DFT results

tetragonal niobium trialuminide (space group I4/mmm), Ca_Nb by r²SCAN => partial charge on calcium from Bader analysis 1.03 e, Ca magnetic moment 0 μB, Ω_rel 13.1 Å3, minimum Ca-Al distance 2.79 Å